DFT results

| crystal | space group | system | functional | remark | result |
|---|---|---|---|---|---|
| pristine Mo(110) | - | p-toluidine adsorbed, 1.12 nm² slab cell, gas phase at 10 Pa | transition-state theory on rev-vdW-DF2//r²SCAN+rVV10 | this method missed its lab check on desorption | log10(equilibrium coverage) of the molecularly adsorbed species at 250 °C, as a fraction of sites and with reactions neglected 0.0 |
| thermal ALD of Ru on Ru(0001) from Ru(C6H6)(tmm), then CH3CH2I, then H2 | - | doses: 10 Pa for 2 s then 100 Pa for 10 s then 100 Pa for 10 s, with 5 s purges, tmm: trimethylenemethane | a mean-field microkinetic model on rev-vdW-DF2 (worse than guessing on published processes) | this model missed its lab check; the model has no sink for the precursor's carbon, so any that stays limits growth; no growth of Ru, with solid C favoured; that may be false, as this functional puts deposition too far uphill; not yet steady; a gap in growth may be false, as a full layer can jam in the model | net growth per cycle of ruthenium at a deposition temperature of 200 °C 0.015 atoms/nm² |
| h-BN | P63/mmc | interstitial Mg | r²SCAN+rVV10 with HSE06 band edges | a lower state may be missing; the carriers may be the host's own; an unsure finite-size correction; such peaks were too low in GaN | luminescence band maximum for radiative capture of a hole by the defect with charge +1 2.43 eV |
| an isolated pair of neutral Ru and Lu atoms | - | lowest electronic state found, relative to the separate atoms | scalar-relativistic MP2 | not checked against measurements; far from CCSD(T), as second order isn't enough | interaction energy at a separation of 1.4 Å 20.55 eV |
| tetragonal (P4mm) PbTiO3(001) sandwiched between short-circuited Pt(001) electrodes | - | 17 cation planes thick, ending in TiO2, at -1% biaxial strain, fcc Pt strained to fit the film, abrupt single-domain model, at the interface that the polarization points away from | r²SCAN+rVV10 | not checked against measurements | N_contacts/A for O(film)–Pt(electrode) 13.6 per nm²; d_min(O_film–Pt_electrode) 2.06 Å; ⟨d⟩ of O(film)–Pt(electrode) contacts 2.06 Å; N_contacts/A for Ti(film)–Pt(electrode) 27.1 per nm²; d_min(Ti_film–Pt_electrode) 3.08 Å; ⟨d⟩ of Ti(film)–Pt(electrode) contacts 3.08 Å |
| β-silicon nitride | - | Si_i center, spin magnetic moments of 1 and 0 μB in charge states +3 and +2, respectively, metastable in charge state +2 | DD-r²SCAN | - | trap level E_t − E_v (3+/2+) 0.93 eV; trap depth E_c − E_t (3+/2+) 6.02 eV |
| one added water molecule (whole or as two hydroxyls) in amorphous In-Ga oxide (In:Ga = 3:1) | - | at a site beside a void where it rests at charge 0 as two hydroxyls, with O bonded to Ga at 1.95 Å, In at 2.14 Å, In at 2.30 Å, and O bonded to Ga at 1.88 Å, In at 2.24 Å, Fermi level at the conduction band minimum, against water vapour | DD-PBE0 | a learned potential made the glass; not checked against measurements, and a related check on crystals missed; without dispersion; one site in one model; includes a lasting rearrangement of the glass | charged-state formation energy (q = 0) -0.91 eV |
| antipolar orthorhombic (Pbca) ZrO2 with Nd on 18.8% of the cation sites and compensating vacancies on 4.69% of the O sites | - | stress-free, one quasi-random Zr26Nd6O61 cell | r²SCAN+rVV10 | not checked against measurements | total energy difference with respect to the monoclinic polymorph -14.1 meV per formula unit |
| InGaZnO4 (R3m) with Sb on 6.25% of the In sites (7.7×10²⁰ cm⁻³) | - | crystal with Ga and Zn in separate layers, periodic array of neutral dopants, at the undoped r2SCAN lattice, no spin-orbit coupling | LAK on r²SCAN geometries | not checked against measurements | conduction electron group velocity as a fraction of the undoped band's at the filling level for one electron per dopant atom, corrected for folding by the dopant superlattice 0.98; unfolded conduction-band spectral weight at the Fermi level expected for one electron per dopant 80 %; Sb contribution to the conduction band at the energy reached by filling it with one electron per dopant 3.7 %; pre-doping CB weight on the replaced atom at E_F for 1 e⁻ per dopant 1.8 % |
| Ge (germanium) | - | C_Ge–H_i center, spin magnetic moments of 1 and 0 μB in charge states 0 and -1, respectively, metastable in charge state -1 | DFT-r2SCAN | from an extrapolated curve; such barriers missed their lab check, and real ones can be far lower | classical thermal barrier for hole capture from the 1D configuration-coordinate model, starting charge state -1 0.04 eV |
| Cu native-oxide surrogate, Cu2O(100) with 5.6 bridging OH per square nanometer | - | MoCl5 adsorbed on a full inhibitor layer of aniline (bound by aniline + OH* → C6H6N* + H2O; 4.2 per nm²), 1.43 nm² surface unit cell | transition-state theory on rev-vdW-DF2//r²SCAN+rVV10 | not checked against measurements; the adsorbed precursor is ionized, so this holds only at about one per cell; with estimated vibrations | molecular desorption activation energy from the local Arrhenius slope at 400 °C 0.61 eV; log10[k_des,mol (s⁻¹)] at 250 °C 10.7; log10[k_des,mol (s⁻¹)] at 400 °C 12.0; log10[k_des,mol (s⁻¹)] at 550 °C 12.8 |
| RuAl(110) (clean surface) | - | reacted MgCp2 (split into C5H5Mg (on Al and Ru) and C5H5 (on Ru)), surface coverage 1.00 nm⁻² | r²SCAN on r²SCAN+rVV10 geometries | other products may be lower | adsorbate-modified work function 4.33 eV |
| adsorbate-free Si(001)-(2x1) | - | band of the umbrella of CH3 bonded to Si (one mode per cell) at the reacting site after the step SiH3CH3(g) → SiH2CH3* + H* (at neighbouring atoms of two dimers in one row (bare Si and bare Ge)), 2.4 nm² supercell | DFT-PBEsol | the product may have lower forms | band position (harmonic approximation) 1204 cm-1 |
| GaN (gallium nitride) | #186 | Se_N at the (0001) extrinsic stacking fault, defect charge of +1 | DFT-r2SCAN | - | net atomic charge of Se from Bader analysis, site nearest the fault plane -0.91 e; nearest-neighbour distance of Se at the site closest to the fault plane 2.313 Å; Q_Bader(Se), far from the fault -0.93 e; shortest bond length of Se in the bulk-like region away from the fault 2.317 Å |
| amorphous InGaZnO4 generated with a cooling rate of 270 K/ps | - | In atom (bonded to 6 O; 2.49 Å from the defect) at interstitial H (charge +1; as a hydroxyl; nearest metals In at 2.5 Å, Zn at 2.5 Å, Zn at 2.7 Å, Zn at 2.7 Å and In at 2.7 Å) | DFT-r2SCAN | not checked against measurements; a learned potential made the glass; without the cell's charged background, about 0.2 eV higher per unit of positive charge; with the core hole its sign may differ | initial-state contribution to the In 1s binding energy shift from the average over In atoms in the defect-free film 0.20 eV; initial-state indium 1s core-electron binding energy minus that of the same atom without the defect 0.13 eV |
| diffusion of N toward the bulk at the Al-terminated θ-CuAl2(001) surface | - | initial state: most stable surface site, final state: most stable subsurface site down to 2.15 Å, moving atom: the most weakly adsorbed of 4 N per cell (5.5 nm⁻²), others remain adsorbed | BEEF-vdW + harmonic transition-state theory on rescaled rev-vdW-DF2 geometries and vibrations | not checked against measurements; the saddle leads to a state with a displaced host atom | base-10 logarithm of the rate constant in s⁻¹ at 200 °C -5.2; base-10 logarithm of the rate constant in s⁻¹ at 300 °C -2.0; base-10 logarithm of the rate constant in s⁻¹ at 400 °C 0.3 |